Formula; Space group; System; Theory; Remark; Result; measured
Er4Co2NiSi3I; P-6m2, #187; -; r²SCAN; "4f moments left out; the magnetic order is undecided"; net magnetic moment μ 0.00 μB/atom; -
(110) Mg8Ni7RuRh8In8 surface; F-43m, #216; -; RPBE; -; "RPBE adsorption energy of N -0.79 eV; RPBE adsorption energy of O -0.41 eV; ΔE_N* − ΔE_O* (RPBE) -0.38 eV"; -
trigonal BaSi2; P-3m1; face: (0 0 1); r2SCAN+rVV10; -; "average surface energy of the equilibrium crystal shape 0.65 J m-2; Wulff area ratio A_{hkl}/A_total for the dominant form 28 %; ECS flatness 1; elongation of the equilibrium morphology 1.35; sphericity of the equilibrium crystal shape 0.93; formation energy of a 5 nm nanoparticle -0.324 eV/atom"; -
Ta9S5; Aem2, #39; -; r²SCAN; -; net magnetic moment μ 0.00 μB/atom; -
Mg14SnTe16; Cm, #8; -; r2SCAN+rVV10; -; net magnetic moment μ 0.00 μB/atom; -
CdZn3In4Ge4N12; P1, #1; -; r²SCAN; -; mean atomic volume 13.0 Å3/atom; -
Sc7Ni3Zn2; C2/m, #12; -; r²SCAN; -; calculated VBM–CBM gap 0.00 eV; -
CdFe16Ge7O32; P-43m; -; r2SCAN+U; -; net magnetic moment μ 0.00 μB/atom; -
Ti2RuO6; P42/mnm, #136; -; r2SCAN+U; -; "calculated density 5.12 g cm⁻³; E_compound − E_competing phases 54 meV per atom"; -
(110) CuAlF6 surface; C2/m, #12; -; HSE06, as a correction to r2SCAN+rVV10; -; HSE06 depth of the valence band maximum below the vacuum level 12.06 eV; -
Mn2ZnB2; Cmmm; double counting: fixed, kelvin: 600; r2SCAN+DMFT at 600 K with a fixed double counting, paramagnetic; -; "PM-state E_gap (DMFT) 0.0 eV; maximum persistent local magnetic moment along one axis in the paramagnetic state (DMFT) 0.60 μ_B; maximum root-mean-square z component of the instantaneous local moment in DMFT 2.03 μ_B"; -
Dy2NF2; P-3m1, #164; -; r2SCAN+rVV10; 4f moments left out; net magnetic moment μ 0.00 μB/atom; -
MgPH; Pnma; -; HSE; -; mean atomic volume 18.8 Å3/atom; -
CuAu6Ga2; P-62m, #189; -; r²SCAN; -; mean atomic volume 16.5 Å3/atom; -
LaCo2Al2; I4/mmm, #139; -; r²SCAN; -; "calculated density 6.06 g cm⁻³; E_compound − E_competing phases 85 meV per atom; crystal binding energy relative to isolated atoms 4.46 eV/atom"; -
Y2HfO5; C2/c, #15; -; HSE; -; "calculated smallest direct gap 5.23 eV; calculated E_g^SOC 5.23 eV"; -
(001) YIr2Si2 surface; I4/mmm, #139; sites: 2; RPA, on RPBE's structures; -; RPA adsorption energy of CO -1.11 eV; -
Hf3Pd2Te; I4/mmm, #139; -; r²SCAN; -; B_0 30 GPa; -
Cs2Pb2O3; I213; -; r2SCAN+rVV10; -; E_form -1.43 eV/atom; -
BaCoGaGe2; I4mm; (101) surface; r²SCAN; -; surface formation energy 0.87 J m-2; -
rock-salt CdSe; -; -; HSE; -; calculated VBM–CBM gap 0.35 eV; CdSe (α, P63mc): band gap = 1.74 eV (298 K)
Lu3Ni2; C2/m, #12; -; r²SCAN; -; B_0 72 GPa; -
(100) HfGe surface; Fm-3m, #225; -; r²SCAN; -; E_ads(H) from r2SCAN 0.24 eV; -
NaCl-type BaO; -; -; r²SCAN; -; "mean linear thermal expansion coefficient at 300 K within the full quasi-harmonic approximation (r2SCAN) 16.7 ppm/°C; percentage of the positive CTE contribution offset by negative-Grüneisen modes at 300 K (r2SCAN) 0.00 %"; linear thermal expansion coefficient = 17.8 10⁻⁶/K (B1, 293 to 1148 K)